Simulation summary

## gaseous SiClI2, name: chlorodiiodosilyl radical
binary-encounter-Bethe (BEB) theory on G0W0 levels//ωB97X-D3(BJ) results
remark: not checked against measurements
electron energy at the ionization cross section maximum: 56 eV

## gaseous InI3, name: indium triiodide
binary-encounter-Bethe (BEB) theory on G0W0 levels//ωB97X-D3(BJ) results
remark: not checked against measurements
electron energy at the ionization cross section maximum: 56 eV

## interstitial Zr impurity in hydrogenated silicon carbonitride dielectric (amorphous SiCN:H, [H] = 39 at.%), charge +2, Fermi level at mid-gap, mean over cells' lowest sites
HSE06 on r²SCAN geometries results
remark: not checked against measurements; the glass is a bond-switching model
insertion energy relative to an isolated Zr atom: -3.77 eV

## the gas-phase ligand exchange B(CH2CH3)2(CH3) + Zn(C2H5)2 → B(CH2CH3)3 + Zn(C2H5)(CH3)
transition-state theory with Eckart tunneling on PW6B95-D3(BJ)//ωB97X-D3(BJ) results
remark: not checked against measurements
log10(k_∞/cm³ molecule⁻¹ s⁻¹) at 100 °C: -19.2
log10(k_∞/cm³ molecule⁻¹ s⁻¹) at 200 °C: -18.6
log10(k_∞/cm³ molecule⁻¹ s⁻¹) at 300 °C: -18.3
log10(k_∞/cm³ molecule⁻¹ s⁻¹) at 400 °C: -18.0

## Ir (space group Fm-3m), randomly placed S atoms on Ir sites, 2.9 per 100 lattice sites
LDA on PBEsol geometries results
remark: not fully relaxed
N(E_F): 0.89 states/(eV atom)

## initially bare Mo(110), then modified (added S: 14.3 per nm²), recoil ejection of S from the surface, kick along the outward normal to the S atom, which has 1 S-Mo bond to the surface and is outermost, 0.84 nm² cell at 0 K
r²SCAN+rVV10 on r²SCAN geometries results
remark: the same calculation in r2SCAN missed its lab check on differences between elements' cohesive energies
unrelaxed binding energy of S (cost of removal as a neutral atom, all atoms fixed): 4.78 eV

## aqueous cleavage of the Si-O bond of Si(SiH3)3-OH (a cluster model of silicon) by F⁻, 3 further explicit waters, etchant at 1 mol/L, associative path
ωB97M-V/C-PCM//B3LYP-D4 results
remark: this method missed its lab check
free energy of the pre-reaction complex with respect to the isolated reactants at 25 °C: 17.5 kJ mol⁻¹
Gibbs energy ΔG of the post-reactive complex relative to the reactants at infinite separation (25 °C): 80.8 kJ mol⁻¹

## F-43m InSb host with bismuth incorporated at 6.25% of the antimony lattice positions (9.0×10²⁰ cm⁻³), periodic array of neutral dopants, at the undoped r2SCAN+rVV10 lattice, no spin-orbit coupling
LAK on r²SCAN geometries results
remark: the same calculation in HSE06 missed its lab check
computed ΔE_g on doping (host-like band edges): -0.095 eV

## dissociation of adsorbed SiH4 into SiH3* and H* on Si-terminated Mo3Si(110) bearing 3.0 CO per nm², 1.35 nm² cell
optB88-vdW//rev-vdW-DF2 results
remark: the same calculation in rev-vdW-DF2 missed its lab check on clean surfaces' barriers; the top lies below the separated reactants or products
activation energy (E_a) relative to the adsorbed reactant state: 0.20 eV
reverse reaction barrier with respect to separately adsorbed products: -0.03 eV
transition-state energy relative to the gas-phase reactant: -1.04 eV
E_TS(covered) − E_TS(clean), both relative to the gas phase: 0.00 eV

## bare Ti(0001), reaction CoCp(CO)2 → Co(C5H5)(CO)* + CO* (dissociative adsorption), 1.19 nm² cell
r²SCAN+rVV10 results
remark: r2SCAN+rVV10's magnetism here may be an artefact
zero-point correction to E_TS, with the separated reactants as the zero of energy: -0.09 eV
zero-point vibrational energy (ZPVE) correction to the reaction energy of the product relative to the separated reactants: -0.07 eV

## 6-atom rhenium cluster supported on the bare (10-10) surface of wurtzite ZnO, unreacted with the surface
rev-vdW-DF2 results
remark: the same calculation in r2SCAN+rVV10 missed its lab check; a larger cell may hold a lower, longer shape; rests on an intact structure that is metastable against reacting with the surface
flat-lying to heaped or upright conversion energy: -1.28 eV

## MgZnO2, Pmc2₁ phase, with 12.5% of Zn replaced by In (2.6 × 10^21 cm^-3), ordered alloy, periodic array of neutral dopants, at the undoped r2SCAN lattice, no spin-orbit coupling
HSE06 on r²SCAN geometries results
remark: not checked against measurements
E_F − E_CBM of the pure host at equal electron concentration with a homogeneous compensating background charge: 1.692 eV

## zinc-blende GaP (space group F-43m), Mg on Ga's site next to a vacancy of Ga, in its lowest form at each charge
HSE06 results
remark: the pair may not be bound; an unsure charge correction; not checked against measurements
relaxation volume for q = -4, E_F at the VBM: -3.8 Å3
relaxation volume at charge -4, Fermi level at the bottom of the conduction band: 9.1 Å3

## single adatom of Sn on a one-layer-thick MoSe2 sheet
r²SCAN+rVV10 results
shortest distance to an Se atom at the transition state of the lowest-barrier hop: 2.80 angstrom
Δz from the clean surface's topmost atom, at the saddle point of the hop with the lowest activation energy: 2.30 angstrom
QTAIM (Bader) charge at the saddle point of the lowest-barrier hop: 0.47 e
size of the adatom's Hirshfeld spin moment at the activated state of the easiest hop: 0.98 Bohr magnetons

## p(2×2) asymmetric-dimer phase of clean Si0.5Ge0.5(100), surface Ge atom (bonded to 3 Si, and to Al of the adsorbate; 0.3 Å below the adsorbate-free surface's top heavy atom) beside reacted AlMe2(OiPr) (split into C4H10AlO (on Ge and Si) and CH3 (on Si)), coverage 0.82 per nm²
r²SCAN on r²SCAN+rVV10 geometries results
remark: one random arrangement of the alloy; other products may be lower
ground-state QTAIM charge of Ge: -0.82 e
net Bader charge of the core-ionized germanium atom, core-hole charge included: -1.23 e

## the aqueous cleavage of the Si-P bond of SiH2(OH)-PH2 (a cluster model of phosphorus-doped silicon) by F⁻ with NH4⁺, 3 further explicit waters, etchant at 1 mol/L, its parts already together, associative path
DLPNO-CCSD(T)/CBS//B3LYP-D4 plus ωB97M-V/SMD solvation results
remark: this method missed its lab check
free energy of the pre-reaction complex with respect to the isolated reactants at 25 °C: 21.3 kJ mol⁻¹
activation free energy from the separated reactants to the first transition state (Si–F bond formation) at 25 °C: 42.7 kJ mol⁻¹
ΔG(INT1, adduct) at 25 °C relative to separated reactants: 35.0 kJ mol⁻¹
Gibbs free energy of TS2 (Si–P bond cleavage) relative to the separated reactants at 25 °C: 45.9 kJ mol⁻¹
free energy of intermediate 2, with the bond cleaved and a new group on the centre, relative to the isolated reactants at 25 °C: 25.8 kJ mol⁻¹
Gibbs energy ΔG of the post-reactive complex relative to the reactants at infinite separation (25 °C): -50.9 kJ mol⁻¹

## monoclinic hafnium oxide, (Nb_Hf–In_Hf) defect complex, charge +1, spin 1/2, about C1 symmetry, nucleus: In with 7 O at 2.09 to 2.34 Å, part of the defect, 2.21 Å from the atom with the most spin
HSE06 results
remark: the isotropic part lacks core polarization
principal ¹¹⁵In hyperfine coupling constant of smallest magnitude: -66.3 MHz
principal ¹¹⁵In hyperfine coupling constant of intermediate magnitude: -68.0 MHz
largest-magnitude principal component of the indium-115 hyperfine interaction: -72.3 MHz

## protolytic elimination of HCl from RuCl4 + HCOOH to form Ru(HCOO)Cl3 in the gas phase
ωB97X-D3(BJ) results
remark: a ground state's spin is unsure
d(Ru-Cl) for the reacting bond of reactant 1: 2.16 angstrom
Mayer bond order of the first reactant's reacting ruthenium–chlorine bond: 1.10
q_Hirshfeld(Ru) in the first reactant: 0.51 e

## molybdenum monocarbide (MoC) (space group P-6m2), nickel interstitial migration
optB86b-vdW on r²SCAN geometries results
remark: not checked against measurements
activation energy for migration within the (001) plane: 2.53 eV
upper limit on the migration energy for diffusion in all three dimensions: 4.49 eV
formation energy of the highest transition state for Ni migration, referenced to bulk Ni: 7.49 eV

## the aqueous cleavage of the Si-Ge bond of SiH2(GeH3)-GeH3 (a cluster model of SiGe) by water, 6 further explicit waters, in pure water, associative path
LC-ωPBE-D3(BJ)/SMD//B3LYP-D4 results
remark: this method missed its lab check; ωB97M-V's barriers for Ge and SiGe are far above those from measured etch rates
maximum Gibbs energy rise from the reactants or any minimum to a later transition state at 25 °C: 115.4 kJ mol⁻¹
log10 of the pseudo-first-order Eyring rate constant per bond in s⁻¹ at 25 °C in pure water: -7.4

## a-SiO_x with x = 1.75 (simulation cell: Si40O70), one triplet O2 molecule, at one cell's lowest site, centred 3.24 Å from the nearest atom of the undisturbed glass, closest contact O to O 3.17 Å, at rest
r²SCAN+rVV10 results
remark: the glass is a bond-switching model; the search can miss sites where the gas takes an electron or reacts
highest harmonic frequency from the guest-only partial Hessian: 1640 cm^-1
2nd highest harmonic vibrational wavenumber of the guest in the rigid glass: 70 cm^-1
3rd highest harmonic frequency from the guest-only partial Hessian: 60 cm^-1
4th highest harmonic frequency from the guest-only partial Hessian: 50 cm^-1
5th highest harmonic frequency from the guest-only partial Hessian: 30 cm^-1

## diffusion of the pair of substitutional Ru and a vacancy on Al sites in bulk Al3Sc
r2SCAN results
remark: this method missed its lab check
migration energy barrier: 2.03 eV

## HfZrO4 (space group Pc), Al on Zr's site next to interstitial H, net spin 0 μB at charge 0 and 1 μB at charge -1
HSE06 results
remark: one charge is never the lowest (negative U); from an extrapolated curve; such values missed their lab check
relaxation energy in charge state -1, from the equilibrium geometry of charge state 0: 0.93 eV
Huang–Rhys factor for lattice relaxation after the charge-state change 0 → -1, evaluated in charge state -1: 23

## reaction Cu(CF3C(O)CC(CF3)O)(cod)* → Cu(cod)* + CF3C(O)CC(CF3)O* on Al/Cu-terminated η2-CuAl(001) (axes b < c < a), cod: 1,5-cyclooctadiene
optB88-vdW//rev-vdW-DF2 results
remark: the same calculation in rev-vdW-DF2 missed its lab check
activation energy (E_a) relative to the adsorbed reactant state: 0.24 eV

## single Bi atom adsorbed at the B step edge (triangular microfacet) of Hf(0001)
RPBE results
remark: the same calculation in r2SCAN+rVV10 missed its lab check on barriers; the program warned about an electronic state
hop barrier for an adatom attached at the step's foot, moving along the step: 0.250 eV
step-down diffusion barrier via the hopping mechanism, relative to the upper-edge site: 0.604 eV
additional step-edge barrier for hopping down, taken as descent saddle energy minus terrace saddle energy: 0.534 eV
push-out barrier for step descent, from the upper edge: 0.247 eV

## bare Pt(111), Ti atom (in C6H18N3Ti; bonded to 3 N, and to 3 Pt of the surface) of the adsorbed product of the step Ti(NMe2)4 → Ti(NMe2)3* + NMe2*, coverage 0.94 per nm²
r²SCAN ΔSCF on r²SCAN+rVV10 geometries results
remark: its lab check passed, but had no case like this; the program warned about the relaxation's electronic state; its calibration, in a metal, may not carry over; the product may have lower forms; less sure for a transition metal in a compound
Ti 2p3/2 binding energy (referenced to the Fermi level, calibrated to one measured line): 455.02 eV

## monoclinic zirconia, Tc_Zr, net spin 2 μB at charge +1 and 3 μB at charge 0
r2SCAN results
remark: such barriers missed their lab check, and real ones can be far lower
classical barrier for electron capture at charge state +1 (configuration-coordinate diagram): 0.42 eV
Marcus barrier height for electron trapping at the defect with charge +1: 0.38 eV

## amorphous InZnO_x (In/Zn = 1/5), H atom (neighbours Zn at 1.73 Å (which has 3 O), In at 1.82 Å (4 O), Zn at 2.16 Å (3 O); nearest O at 2.50 and 2.67 Å) at an O vacancy holding one H (charge -1; as H on metal; the missing O was bonded to 1 In and 3 Zn; nearest metals Zn at 1.7 Å, Zn at 1.9 Å, In at 2.1 Å, Zn at 2.6 Å and Zn at 2.9 Å)
HSE06 on r²SCAN geometries results
remark: such values missed their lab check, which had only other elements; a learned potential made the glass; it may ionize in a larger cell; metals trap two of the electrons, and in HSE06 such forms are almost never as stable as charge +1
nuclear quadrupole coupling constant C_Q of ²H: -0.043 MHz
η_Q: 0.82

## fluorinated α-Al2O3(0001), with 10.2 F per nm², ligand transfer F* + NbCl5 → Cl* + NbFCl4, which hands Cl to a top Al atom (originally bonded to 2 O and 2 F), 1.37 nm² cell
r²SCAN+rVV10 results
remark: not checked against measurements; the starting site has a lower form
energy of adsorption before the reaction step (negative if bound): -1.36 eV
ΔE_rxn (separated reactants → separated products): -0.04 eV
E(adsorbed products) − E(separated reactants): -1.36 eV
E_des of the gaseous product: 1.32 eV

## H/Si(001)-(2×1) (fully covered apart from the reacting sites), band of the symmetric Si-H stretch of SiH3 bonded to Si (one mode per cell) at the reacting site after the step SiH3CH3(g) → SiH3* + CH3* (at the two atoms of one dimer (bare Si and bare Si)), 2.4 nm² cell
PBEsol results
remark: the product may have lower forms
mean internuclear distance r of the bonds taking part in the stretch: 1.501 angstrom

## (101) surface of α-cristobalite SiO2 with 4.9 Q³ silanols/nm², band of the antisymmetric C-H stretch of CH2 bonded to two C (one mode per cell) at the reacting site after the step Ru(chd)(CO)3 → Ru(chd)(CO)2* + CO (chd = 1,3-cyclohexadiene), 1.6 nm² cell
r²SCAN+rVV10 results
remark: not checked against measurements; the product may have lower forms
IR band intensity per simulation cell (electric field along the surface normal): 2.6 km/mol

## [SiO2(C9H6NO)(OH)]²⁻ dianion in the aqueous phase, tetrahedral, singlet, ligand bound by 1 phenolic O; ligand, in any protonation state: 8-hydroxyquinolinate
B3LYP-D4/C-PCM with no outer waters results
silicon–phenolic O bond length: 1.747 angstrom
Si–O(oxido) bond length: 1.591 angstrom
bond distance between silicon and the hydroxyl oxygen: 1.701 angstrom